First-principles data

1. Ti4SnPN2 [P-6m2], Zr substituting for Ti (site 2 of 2), 1 in 16: PBEsol density of states N(E) averaged over approximately EF ± 0.4 eV 0.509 states/eV per atom
2. Rh2Zn4GeSi [P-6m2]: BLYP density of states N(E) averaged over approximately EF ± 0.4 eV 0.205 states/eV per atom
3. MoAgCl6 (molybdenum silver chloride) [R-3]: BEEF-vdW density of states N(E) averaged over approximately EF ± 0.4 eV 0.467 states/eV per atom, electron spin polarization in an energy window around EF 88.65 %, maximum local spin moment 0.931 μ_B
4. Ba2CuO4 (barium copper oxide) [I4/mmm], neutral H interstitial, 35-atom cell: r2SCAN (remark: doubtful: the average over energy may be far from the value at the Fermi level itself, and can even change the other way) density of states N(E) averaged over approximately EF ± 0.4 eV 0.353 states/eV per atom
5. ε-Ti2N, Ce substituting for Ti, 6.25% Ce: PBEsol density of states N(E) averaged over approximately EF ± 0.4 eV 0.709 states/eV per atom
6. intermetallic Rh7Ni [Fm-3m], Zn substituting for Ni, 1 in 4: HSEsol density of states N(E) averaged over approximately EF ± 0.4 eV 0.749 states/eV per atom, electron spin polarization in an energy window around EF -10.65 %, net spin magnetisation per cell 9.314 μ_B, maximum local spin moment 1.337 μ_B
7. BaMg4In8 [C2/m]: LDA density of states N(E) averaged over approximately EF ± 0.4 eV 0.403 states/eV per atom
8. Ca2AlF8 (calcium aluminum fluoride) [C2/m]: HISS density of states N(E) averaged over approximately EF ± 0.4 eV 0.471 states/eV per atom
9. Heusler Co2MnGa [Fm-3m]: HSE06 density of states N(E) averaged over approximately EF ± 0.4 eV 0.314 states/eV per atom, electron spin polarization in an energy window around EF -20.64 %, maximum local spin moment 4.015 μ_B; vs expt.: ordered moment = 3 μB (L21, for Mn)
10. intermetallic RuAl6 [Cmcm], Sb substituting for Al (site 3 of 3), 1 in 24: PBEsol density of states N(E) averaged over approximately EF ± 0.4 eV 0.320 states/eV per atom
11. ordered Sn0.4Ge0.6 [Cm], Si substituting for Sn (next to 3 Ge and 1 Sn), 1 in 12: r²SCAN+rVV10 density of states N(E) averaged over approximately EF ± 0.4 eV 0.064 states/eV per atom
12. Fe3In [P63/mmc]: r2SCAN density of states N(E) averaged over approximately EF ± 0.4 eV 0.586 states/eV per atom, electron spin polarization in an energy window around EF -43.84 %, maximum local spin moment 2.725 μ_B